SCAN predicts that Cl$_\text{O}$ in cubic antiperovskite Ca$_{3}$GeO (space group Pm-3m) (1 of 8 replaced) (remark: doubtful) has a net magnetic moment of the simulation cell (spin only) of 0.436 Bohr magnetons and a maximum site-projected spin moment of 0.016 Bohr magnetons.
DFT (LDA) gives Sb substituting for Au (next to 9 Au and 3 Sn) in Au5Sn (space group R32) (1 in 20) (remark: doubtful) a density of states within about 0.4 eV of the Fermi energy of 0.285 states/eV per atom.
vdW-DF-cx gives W substituting for Y in YVO4 (space group I41/amd) (1 in 6) (remark: doubtful: the moment doesn't fit the electron count, so bands are partly filled on this k-mesh) a net magnetic moment of the simulation cell (spin only) of 0.721 Bohr magnetons and a maximum site-projected spin moment of 0.312 Bohr magnetons.
HISS predicts that Cr$_\text{Mo}$ in PdMoTi$_{2}$ (space group P4/mmm) (1 of 8 replaced) has a density of states within about 0.4 eV of the Fermi energy of 0.447 states/eV per atom.
r²SCAN+rVV10 predicts that RbCs$_{2}$AsF$_{6}$ (space group Fm-3m) has a theoretical largest energy gap near the Fermi level of 4.848 eV and a theoretical energy of the lowest unoccupied state relative to the highest occupied state of 4.848 eV.
DFT-HSE06 gives a (100) film of SrAg2GaS4 (about 10 Å thick (on the ordered crystal's own axes)) a workfunction of 6.4 eV.
HSE06+D3(BJ) predicts that Cu$_\text{Au}$ in AuF$_{2}$ (space group Cmce) (1 of 8 replaced) has a density of states within about 0.4 eV of the Fermi energy of 0.000 states/eV per atom, a net magnetic moment of the simulation cell (spin only) of 0.000 Bohr magnetons and a maximum site-projected spin moment of 0.796 Bohr magnetons.
SOGGA11 predicts that Au$_\text{Cu}$ (next to 6 Ag and 6 Cu) in Cu$_{7}$Ag$_{2}$ (space group R-3) (1 of 28 replaced) (remark: doubtful: it includes the strain energy of another functional's geometry) has a substitutional energy of -0.3 eV.